Simulation summary

| Crystal | Case | Functional | Remark | Length of the hop over the barrier [Å] | Largest net move of an atom of the glass in the hop over the barrier [Å] | Barrier of that single hop from its shallower side (at coarser settings) [eV] | Barrier of that single hop from its deeper side (at coarser settings) [eV] |
|---|---|---|---|---|---|---|---|
| densified glassy SiO₂ | one HCl molecule, at one cell's bottleneck, in a ring of 11 Si and 11 O atoms, centred 1.39 Å from the nearest atom of the undisturbed glass, closest contact H to O 2.03 Å | r2SCAN+rVV10 | the glass is a bond-switching model; for the intact gas, which may also react with the glass | 3.7 | 1.2 | 0.09 | 2.63 |